Computed values

rev-vdW-DF2 gives an ordered monolayer of the thiol C11H24OS (R-SH → RS* + H*, R = 11-hydroxyundecyl, H* on a surface anion) on clean alpha-Al2O3 (0001) (areal density 3.41 nm⁻², 2-molecule supercell) (remark: this kind of calculation missed its lab check) a ML thickness (top atom of uncoated substrate to top atom of film, leaving out H) of 11.4 Å.
rev-vdW-DF2 predicts that an ordered monolayer of the alkyne C14H26 (R-C≡CH → RCC* + ½ H2, R = dodecyl) on bare (100)-oriented TiN surface (areal density 3.74 nm⁻², 1-molecule supercell) (remark: this kind of calculation missed its lab check) has a ML thickness (top atom of uncoated substrate to top atom of film, leaving out H) of 13.2 Å.